We ran r²SCAN on Si2OI6 (R-3, no. 148) and found that its mass per unit volume is 3.20 g cm⁻³, its energy relative to the most stable decomposition products is 51 meV per atom and its cohesion energy is 3.00 eV per atom. We ran r2SCAN+rVV10 on MoInAuS4 (P21/c, no. 14) and found that its mass per unit volume is 5.70 g cm⁻³, its energy relative to the most stable decomposition products is 55 meV per atom and its cohesion energy is 4.20 eV per atom. When AgMoPO4F2 (P21/c, no. 14) is calculated with r2SCAN+rVV10, the ΔH_f is -2.07 eV per atom. When Ti2Si (P63/mmc, no. 194) is calculated with r²SCAN, the ΔH_f is -0.66 eV per atom.